Computed values

At the HSE06 hybrid DFT level, the complex formed by Zr at the Al position and Ca at the Al position in α-Al₂O₃ (space group R3̄c) (charge +2, spin 1, about C1 symmetry, nucleus: O with 3 Al at 1.87 to 1.94 Å, 1 O at 2.13 Å and 1 Ca at 2.14 Å, 2.13 Å from the atom with the most spin) shows a net p spin on the atom (in its PAW sphere) of 0.380 electrons.